DFT (r2SCAN) gives Ni5Ag [#65] a net magnetic moment of 0.57 μB/atom.

hybrid DFT (HSE06) gives CuInBr4 [#82] a theoretical band gap of 2.68 eV.